compound  case  method  frequency of the lowest Γ-point optical mode (negative values denote imaginary frequencies) [cm^-1]
3R graphite (C)  +2.25% shear strain between [1-100] and [11-20]  r²SCAN+rVV10  881.4